We ran r2SCAN on an O atom (bonded to 3 In and 1 Ga; 3.67 Å from the defect) at interstitial H (charge +1; as a hydroxyl; nearest metals Ga at 2.3 Å, Ga at 2.5 Å, Ga at 2.6 Å, In at 2.7 Å and In at 3.5 Å) in amorphous 2:2:1 indium-gallium-zinc oxide (remark: not checked against measurements; a learned potential made the glass; includes a lasting rearrangement of the glass; without the cell's charged background, about 0.2 eV higher per unit of positive charge; with the core hole its sign may differ) and found that its initial-state chemical shift of the O 1s binding energy from its mean in the defect-free film is -0.18 eV and its initial-state ΔBE(O 1s) vs. the same atom without the defect is -0.02 eV.
When the reaction WF6 → WF5* + F* at a full inhibitor layer of bis(dimethylamino)dimethylsilane (bound by SiMe2(NMe2)2 + H* → SiC4H12N* + C2H7N; 2.1 per nm²), less one molecule per cell, on amorphous SiO2 with 4.1 OH per nm² (1.45 nm² cell) is calculated with r2SCAN+rVV10 (remark: one patch of a glass that a learned potential made; the reference layer relaxed to a lower form; the slab has a lower form), the W–O distance between the reacting atoms in the transition state is 1.93 Å, the F–Si distance between the reacting atoms in the transition state is 1.68 Å, the W–F distance between the reacting atoms in the transition state is 2.26 Å and the O–Si distance between the reacting atoms in the transition state is 2.35 Å.
When a surface Mo atom (bonded to H, O and 10 Mo, and to C of the adsorbate; 1.0 Å below the adsorbate-free surface's top heavy atom) beside intact adsorbed GaMe3 on Mo(110) with half a monolayer of O adsorbed at three-fold hollows in a (2×1) pattern (θ = 0.89 nm⁻²) is calculated with RPBE ΔSCF on r2SCAN+rVV10 geometries (remark: its lab check passed, but had no case like this; at best metastable, as a reacted form is lower), the Mo 3d5/2 binding energy (referenced to the Fermi level, calibrated to one measured line) is 228.13 eV and the Mo 3d5/2 CLS relative to the substrate component is 0.24 eV.
We ran DD-PBE0 on HSE06 geometries on boron substituting for silicon complexed with oxygen substituting for nitrogen in beta-Si$_{3}$N$_{4}$ (S = 1/2 center of charge -1 and roughly C1 symmetry, on the N site coordinated by 3 Si at 1.74 Å on average) (remark: this charge is never the stable one) and found that its total net spin on boron atoms is 0.50 electrons, its total net spin on nitrogen atoms is 0.24 electrons, its total net spin on oxygen atoms is 0.01 electrons and its total net spin on silicon atoms is 0.26 electrons.
We ran HSE06 on r2SCAN geometries on a Zn atom (neighbours O at 1.90, 2.02, 2.03, 2.15 and 2.35 Å; nearest metal Zn at 2.72 Å; 3.85 Å from the defect) at interstitial H (charge 0; as H on metal; nearest metals Zn at 1.7 Å, Ga at 2.2 Å, Zn at 2.8 Å, Ga at 2.8 Å and Ga at 3.0 Å) in amorphous InGaZnO$_{4}$ (a-InGaZnO$_{4}$) (remark: a learned potential made the glass; this form is never the stable one in HSE06) and found that its s-channel spin population in the atom's projector augmented-wave sphere is -0.001 electrons, its p-orbital spin population in the atom's PAW sphere is -0.001 electrons and its l = 2 spin population in the atom's PAW augmentation sphere is 0.003 electrons.
When MoCl5 adsorbed on a full inhibitor layer of trimethoxy(propyl)silane (bound by Si(nPr)(OMe)3 → SiC6H15O3* + ½ H2; 1.9 per nm²), less one molecule per cell, on Ru(0001) (clean surface) (1.57 nm² supercell) is calculated with r2SCAN+rVV10, the shortest distance from the molecule's Cl to the surface's Ru is 2.40 Å, the shortest distance from the molecule's Mo to the surface's Ru is 2.48 Å, the precursor Mo height relative to the top of the undisturbed layer (highest heavy atom) is -3.1 Å and the net charge of the adsorbed molecule by Bader charge analysis is -1.36 e.
When the reaction Ta(N(CH3)2)* → Ta(CH3NCH2)* + H* on Si-terminated TaSi2(10-12) is calculated with r2SCAN+rVV10//rev-vdW-DF2 (remark: this method puts whole depositions too far uphill), the reaction energy for separately adsorbed reactants and products is 0.09 eV.
When interstitial H near the interface of amorphous SiO2 on amorphous InGaZnO4 (model 2) (1.5 Å into the amorphous SiO2 from interface 1, bonded to 1 O at charge +1, bonded to 1 O at charge -1) is calculated with HSE06 (remark: one site in one model; one charge is only metastable; the H stays a proton, with its electrons on the stack's own atoms; its depth differs with its charge; this method missed its lab check; includes rebonding), the charge transition level above the a-InGaZnO$_{4}$ VBM for 0 → +1, at the fixed geometry of the initial charge state is 1.36 eV, the E$_{relax}$ after vertical transition (0 → +1) is 2.79 eV and the total mass-weighted displacement, +1/0 is 13.1 amu^½ Å.
We ran rev-vdW-DF2//r2SCAN+rVV10 on AsH$_{3}$(ads) on surface-fluorinated monoclinic-phase HfO$_{2}$($\bar{1}$11) with 18.3 F per 100 Å² (molecularly adsorbed at 0.76 per nm²) (remark: not checked against measurements; the surface is metastable, as it has a lower form; a bond of the surface opens) and found that its ΔE$_{ads}$ (negative means binding) is -0.38 eV.
When CCHCC(a) → CHC(a) + C2(a) on the iridium (211) surface is calculated with rev-vdW-DF2 (remark: this method missed its lab check), the intrinsic activation energy of the surface step, from the adsorbed reactant is 1.07 eV.
We ran r2SCAN on a freestanding nanowire (growth direction [2$\bar{1}$$\bar{1}$0], diameter 0.44 nm) of hexagonal Os (space group P6$_{3}$/mmc) (3 atoms per unit cell) (remark: magnetic here, unlike the bulk, perhaps spuriously; another spin state competes) and found that its Fermi-level DOS per atom is 0.712 states/(eV atom).
We ran PBE0-D3(BJ)//ωB97X-D3(BJ) on the gas-phase dissociative electron attachment e⁻ + MoEtCl4 → MoCl4⁻ + C2H5 (remark: not checked against measurements) and found that its reaction threshold energy from thermochemistry at 0 K is -1.79 eV.